[PBE] hcp Ta in P63/mmc, hexagonal: density = 16.03 g/cc, mean nearest-neighbour distance = 2.903 angstrom, unit-cell edge length a = 2.903 angstrom, cell parameter along the c axis = 5.137 angstrom, ⟨d⟩ from the Ta site to its 12 NNs = 2.985 angstrom; vs lab value: Ta (cubic, Im-3m): density = 16.6 g/cm³
[PBE+D3(BJ)] W2Re2S5Se3 in P3m1: density = 8.627 g/cc, mean nearest-neighbour distance = 2.440 angstrom, unit-cell edge length a = 3.230 angstrom, cell parameter along the c axis = 24.23 angstrom, ⟨d⟩ from the Re site to its 6 NNs = 2.392 angstrom